MgIn2Te2O10 [P42/mnm], (110) surface
functional: HSE06, with the vacuum from r2SCAN+rVV10
IP (HSE06): 9.48 eV
E_vac − E_CBM (HSE06, most stable face): 6.53 eV

(010) NaOH surface [#36]
functional: HSE06, with the vacuum from r2SCAN+rVV10
IP (HSE06): 4.94 eV
E_vac − EC (HSE06): -0.51 eV

(0001) PbGe3O6 surface [#147]
functional: HSE06, with the vacuum from r2SCAN+rVV10
IP (HSE06): 4.25 eV
E_vac − E_CBM (HSE06, most stable face): 1.16 eV

Li2PdCl6 [P-1], (001) surface
functional: HSE06, with the vacuum from r2SCAN+rVV10
IP (HSE06): 8.75 eV
E_vac − E_CBM (HSE06, most stable face): 6.15 eV

(100) ordered Hf0.5Zr0.5TeO4 surface [#4]
functional: HSE06, with the vacuum from r2SCAN+rVV10
IP (HSE06): 5.62 eV
E_vac − E_CBM (HSE06, most stable face): 0.86 eV

(1-10) TlSbF8 surface [#2]
functional: HSE06, with the vacuum from r2SCAN+rVV10
IP (HSE06): 11.57 eV
E_vac − EC (HSE06): 6.45 eV

(11-22) NaLiTiF6 surface [#149], against: InP
functional: HSE06, with the vacuum from r2SCAN+rVV10
IP (HSE06): 11.47 eV
E_vac − EC (HSE06): 4.21 eV

(01-1) HgVO3 surface [#2]
functional: HSE06, with the vacuum from r2SCAN+rVV10
IP (HSE06): 8.00 eV
E_vac − E_CBM (HSE06, most stable face): 5.26 eV